- baddeleyite-type HfO2, complex formed by a substitutional aluminum impurity at the hafnium site and a substitutional titanium impurity at the hafnium site, spin-1/2 center with charge 0 and roughly C1 symmetry: r2SCAN on HSE06 geometries (remark: a lower, rearranged state exists) sum of Al atomic spin populations -0.01 electrons, sum of Hf atomic spin populations -0.02 electrons, sum of O atomic spin populations 1.05 electrons, sum of Ti atomic spin populations -0.02 electrons
- am-In2O3, O atom (bonded to 4 In; 2.96 Å from the defect) at an O vacancy (charge +2; the missing O was bonded to 3 In; nearest metals In at 2.0 Å, In at 2.1 Å, In at 2.2 Å, In at 3.4 Å and In at 3.6 Å): LAK on r2SCAN geometries (remark: such values missed their lab check; a learned potential made the glass) nuclear quadrupole coupling constant C_Q of ¹⁷O -3.63 MHz
- Si3N4 on the polar faces of Al0.25Ga0.75N, N atom (bonded to 2 Si at 1.76 to 1.77 Å and 1 Ga at 1.98 Å; 2.6 Å from the defect's centre; 1.1 Å into the amorphous Si3N4 from the interface at the metal face (0001) of Al0.25Ga0.75N) at an N dangling bond (backed by two Si and one Al) (charge 0; spin moment 1 μB; 1.1 Å into the amorphous Si3N4 from the interface at the metal face (0001) of Al0.25Ga0.75N) in a stack: HSE06 (remark: one small model of the interface; the carrier is trapped on other atoms nearby) ground-state intrinsic atomic orbital (IAO) charge on the nitrogen atom -0.77 e
- FeAl in Pm-3m, in shear on (110) along [001], other stresses relaxed: RPBE (remark: past the first instability in r2SCAN) Cauchy shear stress τ under 17.5% shear deformation 18.7 GPa, Cauchy shear stress τ under 21% shear deformation 19.8 GPa, Cauchy shear stress τ under 24.5% shear deformation 20.1 GPa, Cauchy shear stress τ under 28% shear deformation 20.0 GPa, Cauchy shear stress τ under 31.5% shear deformation 19.5 GPa
- amorphous In-Ga-Zn-O (In:Ga:Zn = 1:3:6), O atom (neighbours Ga at 1.84 Å (which has 4 O), Zn at 1.87 Å (4 O), Ga at 1.95 Å (3 O); 3.39 Å from the defect) at an O vacancy holding one H (charge -1; as H on metal; the missing O was bonded to 1 Ga and 3 Zn; nearest metals Zn at 1.9 Å, Zn at 2.0 Å, Ga at 2.1 Å, Zn at 2.7 Å and Ga at 2.8 Å): r2SCAN (remark: not checked against measurements; a learned potential made the glass; metals trap two of the electrons, and in HSE06 such forms are almost never as stable as charge +1; without the cell's charged background, about 0.2 eV higher per unit of positive charge; with the core hole its sign may differ) initial-state O 1s core-level binding energy shift relative to the O average in the defect-free film -0.14 eV, ΔE_B(O 1s, initial state) with respect to the same site in the defect-free cell -0.59 eV
- β-Ga2O3, substitutional silver impurity at the gallium site, charge -1, spin 1/2, on the Ga site with 6 O at a mean 2.00 Å, about C1 symmetry, nucleus: Ga with 6 O at 1.90 to 2.09 Å, 3.08 Å from the atom with the most spin: HSE06 (remark: the isotropic part lacks core polarization) smallest-magnitude principal value of the ⁶⁹Ga hyperfine tensor -13.6 MHz, ⁶⁹Ga A-tensor eigenvalue of intermediate magnitude -14.3 MHz, ⁶⁹Ga principal hyperfine coupling constant (largest in magnitude) -14.9 MHz
- the gas-phase oxidative addition Pt(CH3)2(CO) + H2O → PtH(CH3)2(OH)(CO): CCSD(T)//ωB97X-D3(BJ) (remark: the same calculation in ωB97M-V missed its lab check on activation energies; its basis overbinds saddles with such heavy atoms, so the barrier is probably too low) singlet TS enthalpy relative to isolated reactants (T = 298 K) 98.2 kJ mol⁻¹
- GaN(10-10) passivated with one NH2 group on every outermost Ga and one H atom on every outermost N, band of the N-H stretch of weakly hydrogen-bonded NH bonded to Ga and Si (one mode per cell) at the reacting site after the step N-H* + SiMe3(NMe2) → N-SiMe3* + HNMe2, cell area 1.0 nm²: r2SCAN+rVV10 (remark: the product may have lower forms) average length of the bonds undergoing the stretching vibration 1.021 angstrom, interatomic force constant along the bond axis, from the Cartesian Hessian 38.9 eV/Å², H···N hydrogen bond distance 2.38 angstrom
- the aqueous oxidation of the Si-Si bond of SiH(SiH3)2-SiH3 (a cluster model of silicon) by H2O2, no further explicit waters, etchant at 1 mol/L, one-step oxidation: r2SCAN-D4/SMD//B3LYP-D4 (remark: this method missed its lab check) reactant-complex free energy at 25 °C, referenced to the free reactants 24.9 kJ mol⁻¹, Gibbs free energy of activation from the separated reactants, 2 × Si–O formed, Si–Si and O–O broken, T = 25 °C 153.3 kJ mol⁻¹, ΔG of the product complex vs. separated reactants (25 °C) -451.3 kJ mol⁻¹
- NbAl3 in I4/mmm, D022, uniaxial [001] tension under a fixed hydrostatic pressure of 4 GPa, all other stress components relaxed, stress and strain taken as increments from the hydrostatic state: r2SCAN (remark: past the first instability in r2SCAN) [100] lateral strain at a longitudinal tensile strain of 17.5% -1.5 %, [100] lateral strain at a longitudinal tensile strain of 20% -1.6 %, [100] lateral strain at a longitudinal tensile strain of 22.5% -1.7 %, [100] lateral strain at a longitudinal tensile strain of 25% -1.9 %, [100] lateral strain at a longitudinal tensile strain of 27.5% -2.0 %, [100] lateral strain at a longitudinal tensile strain of 30% -2.1 %
- sinoite (Si2N2O), complex formed by a substitutional carbon impurity at the nitrogen site and a substitutional carbon impurity at the nitrogen site, charge +2, atom: Si with 1 O at 1.58 Å, 1 N at 1.65 Å and 2 C at 1.75 to 1.94 Å, 1.8 Å from the defect: r2SCAN ΔSCF (remark: such values missed their lab check; the frozen core may make Si's shifts 10 to 20% too large) Si 2p core-level shift (CLS) referenced to the ideal bulk crystal 1.03 eV, initial-state contribution to the Si 2p core-level shift relative to the perfect crystal 1.41 eV, screening contribution to the Si 2p binding-energy shift with respect to the pristine crystal -0.38 eV
- H-passivated Ge(111) slab, one H per top Ge atom, with 3.2 HCl per square nanometre adsorbed on it, reaction HCl(g) → HCl(surface, split or whole), 1.25 nm² surface cell: RPBE//r2SCAN+rVV10 (remark: r2SCAN+rVV10 missed its lab check on metals; a rebuilt layer, which a real surface needn't reach) mean ΔE_rxn from zero up to this coverage 0.03 eV, average ΔE of reaction over the coverage range from 2.4 per nm² to the present coverage -0.18 eV
- a-In-Ga-O (cation ratio In:Ga = 1:1), O atom (bonded to 3 Ga at 1.84 to 2.01 Å), pristine structure from quench run 5: r2SCAN (remark: such values missed their lab check; a learned potential made the glass) nuclear quadrupole coupling constant C_Q of ¹⁷O 5.14 MHz, quadrupolar asymmetry parameter η_Q 0.65
- atomic H adsorbed on Al-terminated γ-TiAl(110) precovered with 4.4 Al(CH3) per nm², surface cell area 1.37 nm²: rev-vdW-DF2 closest H(ads)–Ti(surf) contact 1.87 angstrom, closest H(ads)–Al(surf) contact 1.97 angstrom
- alpha-cristobalite SiO2 (101) surface, single silanol coverage 4.9 /nm², reaction O-Mn(EtCp)* + NH3 → O-Mn(NH2)* + EtCpH (co-reactant's ligand exchange; following O-H* + Mn(EtCp)2 → O-Mn(EtCp)* + EtCpH; the grafted Mn is bonded to one O and one OH of the surface), 1.63 nm² surface cell: r2SCAN+rVV10 (remark: this method missed its lab check on barriers; a lower path may exist) activation barrier relative to the adsorbed state 1.35 eV, apparent activation energy (TS relative to the separated reactants) 0.40 eV
- α-Al2O3 in R-3c, substitutional technetium impurity at the aluminum site, net spin moment: 3 μB for charge +1, 2 μB for charge 0: r2SCAN mass-weighted structural difference ΔQ = (Σ m_i ΔR_i²)^½ between charge states +1 and 0 0.90 amu^½ Å, maximum ionic displacement between the +1 and 0 charge states 0.07 angstrom
- a-In-Zn-O (cation ratio In:Zn = 2:1), O atom (bonded to 2 In and 2 Zn; 3.61 Å from the defect) at an O vacancy with one H 3.3 Å away (charge -1; as H on metal; the missing O was bonded to 3 In and 1 Zn; the metals nearest to the vacant site are In at 1.8 Å, In at 1.9 Å, In at 2.0 Å, In at 3.4 Å and In at 3.5 Å): r2SCAN (remark: not checked against measurements; a learned potential made the glass; metals trap two of the electrons, and in HSE06 such forms are almost never as stable as charge +1; without the cell's charged background, about 0.2 eV higher per unit of positive charge; with the core hole its sign may differ) initial-state O 1s core-level binding energy shift relative to the O average in the defect-free film 0.46 eV, ΔE_B(O 1s, initial state) with respect to the same site in the defect-free cell 0.09 eV
- w-AlN, substitutional nickel impurity at the aluminum site, charge +1, spin 1, about C3v symmetry, nucleus: Al with 4 N at 1.88 to 1.90 Å, 3.14 Å from the atom with the most spin, mean of 6 alike: r2SCAN on HSE06 geometries (remark: may be spin-contaminated; the sign means little, as η is near 1) ²⁷Al quadrupolar coupling constant 2.30 MHz
- β-Si3N4(0001) surface with 6.0 F atoms and 6.0 NH groups per nm², etch step (*N)2SiF2 + HCl(g) → (*N)SiClF2 + *NH (HCl breaking the Si-N back bond; once the site has reacted with 1 HF; the site also has a dative bond to *NH2), 1.50 nm² surface cell: transition-state theory on r2SCAN+rVV10 (remark: this method missed its lab check on barriers) log10 of the reaction rate per free site in s⁻¹ from the gas phase at 1 Torr and 25 °C -30.4, log10 of the reaction rate per free site in s⁻¹ from the gas phase at 1 Torr and 250 °C -16.6, log10 of the reaction rate per free site in s⁻¹ from the gas phase at 1 Torr and 600 °C -9.1, log base 10 of the per-second reaction rate constant of the adsorbed species at 25 °C -26.5, log base 10 of the per-second reaction rate constant of the adsorbed species at 250 °C -10.4, log base 10 of the per-second reaction rate constant of the adsorbed species at 600 °C -1.8
- interface-adjacent H interstitial at the coherent In0.5Ga0.5As/InP(001) heterointerface, 8.9 Å into the In0.5Ga0.5As from interface 1, bonded to 1 As at charge +1, bonded to 1 Ga at charge -1, Fermi level at the VBM of In0.5Ga0.5As, against H2 molecules: HISS (remark: one site in one model; not checked against measurements) formation energy, charge state +1 0.44 eV, formation energy, charge state 0 1.71 eV, formation energy, charge state -1 2.35 eV
- cubic Y2O3 in Ia-3, complex formed by a substitutional aluminum impurity at the yttrium site and a substitutional zirconium impurity at the yttrium site, charge -1, on the Y site with 6 O at 2.25 to 2.33 Å, atom: O with 1 Al at 1.86 Å, 1 Zr at 2.23 Å and 2 Y at 2.34 to 2.45 Å, 1.9 Å from the defect: r2SCAN ΔSCF (remark: such values missed their lab check) O 1s core-level shift (CLS) referenced to the ideal bulk crystal 0.12 eV, initial-state contribution to the O 1s core-level shift relative to the perfect crystal 0.20 eV, screening contribution to the O 1s binding-energy shift with respect to the pristine crystal -0.08 eV
- Ti3AlC(001)/amorphous HfO2/Ti3AlC(001), Al atom (bonded to 1 O at 1.90 Å and 7 Ti at 2.61 to 3.11 Å; 3.2 Å from the defect's centre; in the electrode's outer plane) at Al on Hf's site (2.9 Å into the amorphous HfO2 from the electrode's outer plane) in a stack: r2SCAN ΔSCF (remark: atoms' shifts narrowly missed their lab check; one small model of the interface; includes a wider rearrangement of the stack; the stack's own moments are left out) Fermi-level-referenced Al 2p binding energy (calibrated with one measured line) 72.52 eV
- amorphous In-Ga-Zn oxide (In:Ga:Zn = 1:1:2), hydroxyl's O at interstitial H (charge -1; with two electrons trapped on metals): r2SCAN ΔSCF (remark: a learned potential made the glass; without the cell's charged background, about 0.2 eV higher per unit of positive charge; most sites may ionize in a larger cell; some sites aren't minima in HSE06; most sites include a lasting rearrangement of the glass; most sites are probably less stable than at charge +1) O 1s core-level shift (CLS) from the mean O 1s binding energy of the defect-free film, averaged over the 12 sites with 1 In and 2 Zn nearest neighbours 0.93 eV, average O 1s chemical shift for oxygen bonded to 3 Zn (4 sites, relative to the mean oxygen binding energy in the defect-free film) 0.88 eV
- InAl3As4 in P-43m, substitutional rhodium impurity at the indium site, ordered phase of the alloy: r2SCAN with HSE06 band edges (remark: a charge may not be stable) highest stable charge q 2 e, lowest stable net charge -2 e